According to r²SCAN, the neutral vanadium vacancy (Vac_{V}) in rhombohedral Ti₃VWC₅ (R3m) (40-atom simulation cell, with respect to the elemental phases) has an energy of formation of 4.80 eV.
At the PBEsol level, neutral antisite Al on the Co sublattice (Al_{Co}) in tetragonal TaCoAl₂ (P4/mmm) (32-atom simulation cell, with respect to the elemental phases) shows an energy of formation of 1.92 eV.
According to PBEsol, neutral antisite Ir on the Ti sublattice (Ir_{Ti}) in tetragonal Ti₂Ir (I4/mmm) (27-atom supercell, Ir-rich conditions) has an energy of formation of -0.48 eV.
According to PET-OMat-S (machine-learned potential), the neutral Ru vacancy (V_{Ru}) in tetragonal RuCu₃Zn₄ (P4/mmm) (32-atom simulation cell, with respect to the elemental phases) has an energy of formation of 0.34 eV.
At the r²SCAN level, the neutral Ti vacancy (V_{Ti}) in tetragonal Na₂TiGeO₅ (P4/nmm) (36-atom simulation cell, with respect to the elemental phases) shows an energy of formation of 16.74 eV.
At the optB88-vdW level, a neutral Ag vacancy in Pd6Au2Ag (C2/m) (36-atom cell, from the pure elements) (remark: doubtful: it includes the strain energy of another functional's geometry) shows an energy of formation of 1.09 eV.
According to r²SCAN, the neutral Cd vacancy (V_{Cd}) in trigonal Mg₂CdZn₅O₈ (P3m1) (64-atom simulation cell, with respect to the elemental phases) (remark: doubtful: a reported test of magnetic order or of stability may not show what is said of it) has an energy of formation of 4.53 eV.
According to HSE06, neutral antisite Si on the Ge sublattice (Si_{Ge}) in monoclinic Zn₂GeSiN₄ (Pm) (32-atom simulation cell, with respect to the elemental phases) has an energy of formation of -2.29 eV.
According to PBEsol, a neutral Co vacancy (site 5 of 5) in NbCo3 (P3m1) (36-atom cell, Co-rich) (remark: not the ground state) has an energy of formation of 1.99 eV.
At the SevenNet-l3i5 (machine-learned potential) level, neutral antisite Ga on the Ti sublattice (Ga_{Ti}) in hexagonal Ti₃Ir₂Ga₃ (P6̄2m) (24-atom simulation cell, with respect to the elemental phases) shows an energy of formation of 0.60 eV.
According to LDA, the neutral As vacancy (V_{As}) (site 2 of 7) in monoclinic In₂Ga₂Al₃As₇ (Cm) (56-atom simulation cell, with respect to the elemental phases) (remark: doubtful: it includes the strain energy of another functional's geometry) has an energy of formation of 2.29 eV.
According to LDA, neutral antisite Zn on the Al sublattice (Zn_{Al}) (6-fold site) in rhombohedral Y₃Zn₂Al₇ (R3̄m) (48-atom simulation cell, with respect to the elemental phases) (remark: doubtful: it includes the strain energy of another functional's geometry) has an energy of formation of 0.04 eV.